* NbNiPd [Pmmn]: DFT (r2SCAN) D(E_F) 0.62 per eV per atom